PBEsol run on Sr6SnSiO2 (space group Fm-3m, No. 225) finished: elastic Debye temperature = 330.6 K
LDA run on La2SH4 (space group R-3m, No. 166) finished: elastic Debye temperature = 407.8 K
PBEsol run on InGaSe3 (space group Cc, No. 9) finished: elastic Debye temperature = 195.2 K
PBEsol run on La2O2Te (space group P-3m1, No. 164) finished: elastic Debye temperature = 313.8 K
r2SCAN run on NbWMo2 (space group P4/mmm) finished: elastic Debye temperature = 408.2 K
r2SCAN run on PbHg2MgTe2S2 (space group C2, No. 5) finished: elastic Debye temperature = 124.7 K
MACE-MPA-0 (machine-learned potential) run on InGaAlAs3 (space group Cc, No. 9) finished: elastic Debye temperature = 268.5 K
HSE06 run on SrNiZnGa (space group R3m) finished: elastic Debye temperature = 243.1 K
PBEsol run on SrZrSeO6 (space group P312, No. 149) finished: elastic Debye temperature = 421.1 K
PBEsol run on RbAsTe2 (space group R3m, No. 160) finished: elastic Debye temperature = 189.5 K
r2SCAN run on ordered Sc0.75Al0.25N (space group Cmmm, No. 65) finished: elastic Debye temperature = 924.1 K
PBEsol run on Ba2NaAuO4 (space group P4/mmm, No. 123) finished: elastic Debye temperature = 333.6 K
HISS run on Rb2CrH5 (space group P4/mmm) (remark: not the ground state) finished: elastic Debye temperature = 294.0 K
PBEsol run on Mg3Zn2Se5 (space group I-4m2) finished: elastic Debye temperature = 246.7 K
PBEsol run on CsZnSb (space group P63/mmc) finished: elastic Debye temperature = 191.8 K
r2SCAN run on LaRhH6 (space group R-3m) finished: elastic Debye temperature = 447.3 K
PBEsol run on Ba3MgTe4 (space group Pm-3m, No. 221) finished: elastic Debye temperature = 181.5 K
r2SCAN run on CdAlAsS (space group R3m, No. 160) finished: elastic Debye temperature = 305.4 K
PBEsol run on CaGaInS4 (space group P4/nbm, No. 125) finished: elastic Debye temperature = 276.6 K
HSE06 run on Ca3CoC4 (space group C2/m, No. 12) finished: elastic Debye temperature = 402.8 K
SevenNet-l3i5 (machine-learned potential) run on La6GaFeO2 (space group Fm-3m, No. 225) (remark: not the ground state) finished: elastic Debye temperature = 184.8 K
PBEsol run on Al2PBi (space group I-42d, No. 122) finished: elastic Debye temperature = 294.4 K
PBEsol run on Ir2CuNi (space group I-4m2, No. 119) finished: elastic Debye temperature = 380.5 K
PET-OMat-S (machine-learned potential) run on AgTlTe (space group P-6m2) finished: elastic Debye temperature = 118.6 K
PET-OMAD-S (machine-learned potential) run on Nb3Rh (space group Fm-3m, No. 225) finished: elastic Debye temperature = 359.2 K
PBEsol run on Cs5H4F (space group R-3m) finished: elastic Debye temperature = 154.0 K
MACE-MPA-0+D3(BJ) (machine-learned potential) run on La4C4SO3 (space group Cm, No. 8) finished: elastic Debye temperature = 244.7 K
PBEsol run on KN3 (space group R-3m) finished: elastic Debye temperature = 200.7 K
PBEsol run on BiNbO4 (space group I4_1/amd, No. 141) finished: elastic Debye temperature = 306.9 K
HSEsol run on CaInVF6 (space group P312) finished: elastic Debye temperature = 221.8 K
PBEsol run on ScPdSn (space group F-43m, No. 216) finished: elastic Debye temperature = 267.9 K
r2SCAN run on Bi2InTe4Cl (space group C2/m, No. 12) finished: elastic Debye temperature = 139.0 K